Calculated properties

Compound	Space group	System	experiment	Method	Result
alpha-MoO₃	-	-	optical gap 3.05 eV (approximate)	HSE06	calculated widest gap near the Fermi level 3.272 eV; calculated gap between filled and empty levels 3.272 eV
Pd₇Au₆Sn₃	No. 123	-	-	r2SCAN+SOC	density of states within about 0.4 eV of the Fermi level 0.352 states/eV per atom
Y₂Ir₃Ga	No. 194	(10-10) facet, 14.2 Å film	-	r²SCAN	work function 3.48 eV
CaAgF₄	No. 15	neutral fluorine interstitial (Fᵢ), 24-atom cell	-	HSEsol	calculated widest gap near the Fermi level 3.034 eV; calculated gap between filled and empty levels 0.847 eV; net spin moment of the cell 1 μB; largest spin moment on one atom 0.636 μB
Sr₂La₄Sn₃O₂	No. 139	(101) facet, 9.7 Å film	-	r²SCAN	surface energy 0.75 J/m2
Ag₂Al₆AsP₃Te₄	No. 42	-	-	PET-OMat-S (machine-learned potential)	volume 26.0 Å³/atom
TiMo	No. 59	(010) facet, 4.7 Å film	-	HSE06	density of states within about 0.2 eV of the Fermi level 0.732 states/eV per atom
Ti₂N	No. 164	neutral titanium interstitial (Tiᵢ), 27-atom cell	-	r²SCAN	largest shift of a host atom 0.219 Å